Rh2PtCu2Al3 (space group Cmm2)
functional: GGA-PBEsol
DOS within ~0.2 eV of EF: 0.367 states/eV per atom
arithmetic mean of the Voigt and Reuss shear moduli: 58.64 GPa
Hill Young's modulus EH: 159.2 GPa
νH: 0.358
longitudinal wave velocity of the polycrystalline aggregate: 5.284 km s⁻¹
speed of sound (shear waves, polycrystal): 2.487 km s⁻¹

L12 HfIr3
functional: SOGGA
DOS within ~0.2 eV of EF: 0.670 states/eV per atom
⟨vF⟩: 5.127 10⁵ m/s

Ti-Mo-Ru compound Ti2Mo2Ru (space group I4/mmm, #139)
functional: GGA-PBEsol
DOS within ~0.2 eV of EF: 0.481 states/eV per atom
arithmetic mean of the Voigt and Reuss shear moduli: 110.7 GPa
Hill Young's modulus EH: 284.7 GPa
single-crystal elastic constant C11: 429.9 GPa
single-crystal elastic constant C12: 113.7 GPa
single-crystal elastic constant C13: 128.3 GPa

Ru-Pt-Ni-Al compound RuPt2NiAl4 (space group Cmmm, #65)
functional: BLYP
DOS within ~0.2 eV of EF: 0.347 states/eV per atom

Pt-Sn compound Pt7Sn (space group Fm-3m, #225)
functional: r2SCAN-L
DOS within ~0.2 eV of EF: 1.170 states/eV per atom

GeSc2Se (space group R-3m, #166)
functional: OFR2
DOS within ~0.2 eV of EF: 0.183 states/eV per atom
⟨vF⟩: 5.436 10⁵ m/s

BaRh2Sb2 (barium rhodium antimonide) (space group I4/mmm, #139)
functional: r2SCAN+D3(BJ)+SOC
DOS within ~0.2 eV of EF: 0.760 states/eV per atom

SrHg2In2 (space group I4/mmm), on the lattice of SrHg2Al2
functional: HSE12s
DOS within ~0.2 eV of EF: 0.263 states/eV per atom

Ti-Mo-Cu compound Ti2MoCu (space group Fm-3m, #225)
functional: LDA
DOS within ~0.2 eV of EF: 0.774 states/eV per atom
⟨vF⟩: 3.753 10⁵ m/s

VTa2W3 (space group P4/mmm)
functional: AM05
DOS within ~0.2 eV of EF: 0.802 states/eV per atom

Na-Cd-Pb compound Na2CdPb (space group F-43m, #216)
functional: LDA
DOS within ~0.2 eV of EF: 0.161 states/eV per atom
⟨vF⟩: 7.355 10⁵ m/s

Pt-Ni-Ga compound Pt2NiGa (space group P4/mmm, #123), shear strain of +4.5% between the [001] and [100] directions
functional: HSE
remark: doubtful: the cells may be in different spin or electronic states, so their differences needn't come from the stated change
DOS within ~0.2 eV of EF: 0.248 states/eV per atom
spin polarization ratio near the Fermi energy: -30.28 %
max. atomic spin moment ms: 0.970 μB
energy relative to the unstrained structure: -17.27 meV per atom

CsCl-type AlRu
functional: r²SCAN
DOS within ~0.2 eV of EF: 0.750 states/eV per atom
⟨vF⟩: 5.863 10⁵ m/s
isotropically averaged Drude plasma energy: 8.031 eV
orientationally averaged ρλ figure of merit: 5.551 10⁻¹⁶ Ω m²

V-Mo compound V3Mo5 (space group P4/mmm, #123), under biaxial strain of -1.5% in the (001) plane, other dimensions fixed
functional: HSE
DOS within ~0.2 eV of EF: 0.435 states/eV per atom
energy relative to the unstrained structure: 13.20 meV per atom
mean biaxial stress (tension positive): -10.25 GPa

Na2MnSnSTe3 (space group Cm)
functional: HSE
DOS within ~0.2 eV of EF: 0.134 states/eV per atom
spin polarization ratio near the Fermi energy: 4.16 %
max. atomic spin moment ms: 4.321 μB

Ir-Al-Ga compound Ir2AlGa (space group Fm-3m, #225)
functional: rSCAN
DOS within ~0.2 eV of EF: 0.394 states/eV per atom
⟨vF⟩: 3.703 10⁵ m/s

MoZn2Al (space group P4/mmm)
functional: HSE
DOS within ~0.2 eV of EF: 0.409 states/eV per atom
⟨vF⟩: 4.932 10⁵ m/s
arithmetic mean of the Voigt and Reuss shear moduli: 79.01 GPa
Hill Young's modulus EH: 200.7 GPa
single-crystal elastic constant C11: 213.3 GPa
single-crystal elastic constant C12: 112.1 GPa

CSi4 (space group Imm2)
functional: r²SCAN
DOS within ~0.2 eV of EF: 0.040 states/eV per atom

Nb-Mo-Ru compound Nb3MoRu2 (space group P4/mmm, #123)
functional: HSE12s
remark: doubtful
DOS within ~0.2 eV of EF: 0.455 states/eV per atom

Zr2ZnC (space group R-3m)
functional: r²SCAN
DOS within ~0.2 eV of EF: 0.349 states/eV per atom
⟨vF⟩: 4.676 10⁵ m/s
isotropically averaged Drude plasma energy: 3.765 eV
in-plane Drude plasma frequency: 4.123 eV
c-axis Drude plasma frequency: 2.919 eV
orientationally averaged ρλ figure of merit: 18.73 10⁻¹⁶ Ω m²

Mg4ZnCu3 (space group P4/mmm)
functional: GGA-PBEsol
DOS within ~0.2 eV of EF: 0.269 states/eV per atom

YZn2Ga2 (space group I4/mmm), at 3 GPa
functional: AM05
DOS within ~0.2 eV of EF: 0.233 states/eV per atom

Nb-W-Ir compound NbWIr6 (space group P-6m2, #187)
functional: LDA
DOS within ~0.2 eV of EF: 0.448 states/eV per atom

AgCu2SbTe4 (space group I-42m, #121)
functional: r2SCAN+D3(BJ)
DOS within ~0.2 eV of EF: 0.152 states/eV per atom

GaLa4PS2 (space group P2/m, #10)
functional: r²SCAN
DOS within ~0.2 eV of EF: 0.342 states/eV per atom

La-Y-Pd-Ga compound LaYPd2Ga2 (space group P-3m1, #164)
functional: r2SCAN+rVV10
DOS within ~0.2 eV of EF: 0.743 states/eV per atom

NaBaZr2O6 (sodium barium zirconium oxide) (space group P4/mmm, #123), same cell size and shape as NaBaNb2O6
functional: r²SCAN
DOS within ~0.2 eV of EF: 0.657 states/eV per atom

NbSi2 (niobium silicide) (space group Cmcm, #63)
functional: SG4
DOS within ~0.2 eV of EF: 0.427 states/eV per atom

Pd5CdAs (space group P4/mmm)
functional: HISS
DOS within ~0.2 eV of EF: 0.236 states/eV per atom

rhombohedral P
functional: GGA-PBEsol
DOS within ~0.2 eV of EF: 0.207 states/eV per atom
⟨vF⟩: 6.567 10⁵ m/s
arithmetic mean of the Voigt and Reuss shear moduli: 66.91 GPa
Hill Young's modulus EH: 150.9 GPa
single-crystal elastic constant C11: 187.9 GPa
single-crystal elastic constant C12: 54.42 GPa
lab value: P (plastic crystal phase): shear modulus 1.8 GPa; P (white, I-43m): Young's modulus 4.61 GPa

Ag-Ti compound AgTi4 (space group I4/mmm, #139), shear strain of +4.5% between the [100] and [001] directions
functional: HSE
DOS within ~0.2 eV of EF: 0.868 states/eV per atom
energy relative to the unstrained structure: 10.04 meV per atom
stress in shear: 4.055 GPa

C4HfSi2Ta (space group P3m1, #156)
functional: rMS-RPBEl
DOS within ~0.2 eV of EF: 0.372 states/eV per atom